## tetragonal Sr$_2$TeH$_2$(100) surface (space group I4/mmm), 12.3 Å thick film
r2SCAN results
slab thickness between the outermost nuclei: 10.33 Å
shortest interatomic distance: 2.295 Å

## orthorhombic Sr$_2$PtH$_6$(110) surface (space group Cmce), 7.7 Å thick film
HSE06 results
slab thickness between the outermost nuclei: 7.049 Å
shortest interatomic distance: 1.649 Å

## monoclinic Cs$_2$NH$_5$(010) surface (space group Cm), 6.6 Å thick film
HSE06 results
slab thickness between the outermost nuclei: 6.630 Å
shortest interatomic distance: 1.014 Å

## cubic TiRuFeGe(110) surface (space group F$\bar{4}$3m), 8.3 Å thick film
r2SCAN results
slab thickness between the outermost nuclei: 6.456 Å

## orthorhombic In$_2$Sn$_5$(100) surface (space group Immm), 5.0 Å thick film
PBEsol results
remark: doubtful: the cell's symmetry or starting geometry may have kept it from a lower structure
slab thickness between the outermost nuclei: 3.259 Å

## tetragonal TlHBr$_2$(100) surface (space group I4/mcm), 3.7 Å thick film
HSE06 results
slab thickness between the outermost nuclei: 1.912 Å
shortest interatomic distance: 1.703 Å

## orthorhombic NaCa$_3$Bi$_2$H(100) surface (space group Immm), 9.2 Å thick film
r2SCAN results
slab thickness between the outermost nuclei: 8.265 Å
shortest interatomic distance: 2.183 Å

## tetragonal URh2Ge2 (space group No. 129), (100) surface plane, 6.2 Å film
PBEsol results
remark: not the ground state; doubtful: the cell's symmetry or starting geometry may have kept it from a lower structure
slab thickness between the outermost nuclei: 4.661 Å
shortest interatomic distance: 2.365 Å

## CeCoGeH (space group P4/nmm), (100) surface, 9.9 Å film
r2SCAN results
slab thickness between the outermost nuclei: 8.240 Å
shortest interatomic distance: 2.278 Å

## BaAlSnH (space group P3m1), (11-20) surface, 6.9 Å film
HSE06 results
slab thickness between the outermost nuclei: 6.587 Å
shortest interatomic distance: 1.653 Å

## trigonal FrK$_2$H$_3$(11$\bar{2}$0) surface (space group P$\bar{3}$m1), 6.2 Å thick film
HSE06 results
slab thickness between the outermost nuclei: 4.702 Å
shortest interatomic distance: 2.754 Å

## tetragonal Cs$_5$HBr$_4$(001) surface (space group I4/mmm), 17.6 Å thick film
HSE06 results
slab thickness between the outermost nuclei: 14.28 Å
shortest interatomic distance: 3.369 Å

## MgAgZn2 (space group I-4m2), (100) surface, 6.1 Å film
r2SCAN results
remark: doubtful: the cell's symmetry or starting geometry may have kept it from a lower structure
slab thickness between the outermost nuclei: 4.615 Å
shortest interatomic distance: 2.661 Å

## tetragonal BaMgBiH(101) surface (space group P4/nmm), 8.4 Å thick film
HSE06 results
slab thickness between the outermost nuclei: 7.978 Å
shortest interatomic distance: 2.575 Å

## rhombohedral LiF$_2$H(10$\bar{1}$0) surface (space group R$\bar{3}$m), 5.2 Å thick film
HSE06 results
slab thickness between the outermost nuclei: 5.019 Å
shortest interatomic distance: 1.032 Å

## cubic HoOH(110) surface (space group F$\bar{4}$3m), 5.5 Å thick film
PBEsol results
slab thickness between the outermost nuclei: 4.147 Å
shortest interatomic distance: 2.106 Å

## orthorhombic KSnH(100) surface (space group Ama2), 11.7 Å thick film
HSE06 results
slab thickness between the outermost nuclei: 9.354 Å
shortest interatomic distance: 1.801 Å

## hexagonal ErH3O3 (space group No. 176), (0001) surface plane, 5.2 Å film
PBEsol results
remark: not the ground state
slab thickness between the outermost nuclei: 4.782 Å
shortest interatomic distance: 0.973 Å

## orthorhombic LiLa$_2$O$_3$H(010) surface (space group Immm), 9.3 Å thick film
HSE06 results
slab thickness between the outermost nuclei: 8.140 Å
shortest interatomic distance: 1.779 Å

## CaZnAsH (space group R-3m), (11-20) surface, 8.2 Å film
HSE06 results
slab thickness between the outermost nuclei: 6.539 Å
shortest interatomic distance: 1.669 Å

## tetragonal Rb$_2$SiH$_5$F(100) surface (space group I4mm), 11.4 Å thick film
HSE06 results
slab thickness between the outermost nuclei: 10.77 Å
shortest interatomic distance: 1.569 Å

## ScAu (space group Pm-3m), (110) surface, 9.5 Å film
r2SCAN results
slab thickness between the outermost nuclei: 7.317 Å

## monoclinic K$_2$PuCl$_6$(001) surface (space group C2/m), 12.0 Å thick film
PBEsol results
remark: doubtful: the cells may differ in a second way, such as a distortion that only some of them made, so their differences needn't come from the stated change
slab thickness between the outermost nuclei: 9.097 Å

## monoclinic Cs$_2$PbSbH(010) surface (space group P2$_1$/m), 13.9 Å thick film
r2SCAN results
slab thickness between the outermost nuclei: 12.73 Å
shortest interatomic distance: 1.916 Å